First-principles data

Q: What does GGA-PBEsol give for alpha-cristobalite SiO2 (space group P41212)?
A: The lowest zone-center optical phonon frequency (negative if imaginary) is 36.96 cm^-1.